Formula & Symmetry & System & Theory & Result & experimental value \\
\hline
CsAu & Pm-3m & at 4 GPa & rev-vdW-DF2 & CBM effective mass 0.21 m_0 & - \\
KTaO3 & Cmmm & - & DFT-LDA & CBM effective mass 0.45 m_0 & KTaO3 (Pm-3m): electron mass = 0.5 m_e (density-of-states, degenerate n-type, Schottky barrier tunnelling) \\
BaPd$_{2}$Sb$_{2}$ & I4/mmm & [100] axis strained uniaxially by +1.2% & PBEsol+DMFT & max. long-lived d moment (PM state) 0.019 Bohr magnetons; maximum instantaneous local moment of a d shell 0.651 Bohr magnetons; mass enhancement m*/m 1.014 & - \\
Ni$_{5}$CuSb$_{2}$ & R$\bar{3}$m & R$\bar{3}$m site ordering, fraction of unlike pairs = 50% & MACE-MPA-0 (machine-learned potential) & E$_{form}$ -0.01 eV per atom & - \\
MgTi$_{3}$Ir$_{2}$NiIn$_{2}$ & Amm2 & - & DFT (PBEsol) & electronic density of states near the Fermi level (within about 0.2 eV) 0.529 states/eV per atom; Hill-averaged shear modulus G$_{H}$ 60.83 GPa; E$_{Hill}$ 161.1 GPa; Poisson's ratio from the Hill-averaged bulk and shear moduli 0.324; polycrystalline longitudinal sound velocity 4.906 km s⁻¹; transverse acoustic velocity v$_{T}$ in polycrystalline form 2.504 km s⁻¹ & - \\
Nb5Ir4Pd & P4/mmm & - & MACE-MPA-0 (machine-learned potential) & elastic modulus C$_{44}$ 103.0 GPa; Poisson's ratio from the Hill-averaged bulk and shear moduli 0.318; polycrystalline longitudinal sound velocity 5.206 km s⁻¹; transverse acoustic velocity v$_{T}$ in polycrystalline form 2.689 km s⁻¹; Debye temperature derived from elastic moduli 353.8 K & - \\
La6AgAuO12 & C2/m & -3% biaxial strain in the (001) plane & HSE06 hybrid DFT & mean atomic volume 15.0 Å3/atom & - \\
NiAgPt$_{5}$ & R3m & - & SOGGA & net spin moment 0.17 μB/atom & - \\